When rhombohedral Ga₇N₂P₂As₃ (space group R3m) ([0001]–[11̄00] shear strain: +3.6%) is calculated with PET-MAD-S 1.6 (machine-learned potential), the energy relative to the unstrained structure is 3.347 meV/atom and the τ is 1.646 GPa.